Computed values

* hydroxylated α-cristobalite SiO$_2$(101) (single silanols, 4.9 OH/nm²), reaction O-H* + NbF5 → O-NbF4* + HF (first ligand exchange), 1.63 nm² cell: r2SCAN+rVV10 (remark: this method missed its lab check on barriers) E$_a$ (from the adsorbed state) 0.66 eV, relative energy of the TS (separated reactants = 0) -0.58 eV, reverse activation energy relative to the adsorbed products 0.51 eV, largest energy rise from any state to any later state along the reaction coordinate, including product desorption 1.19 eV
* Si(100) 2×1 with both atoms of every dimer bearing one H, etch step (*Si)2SiF2 + HF(g) + NH3(g) → (*Si)SiF3 + *SiH + NH3(g) (HF breaking the Si-Si back bond, with NH3 as the proton's relay; once the site has reacted with 1 HF), 1.18 nm² cell: HSE06-D3(BJ)//r2SCAN+rVV10 (remark: r2SCAN+rVV10 missed its lab check on barriers) intrinsic activation energy (relative to the adsorbed reactant) 0.66 eV, transition-state energy vs. reactants at infinite separation -0.24 eV, reverse activation energy from the adsorbed products 1.03 eV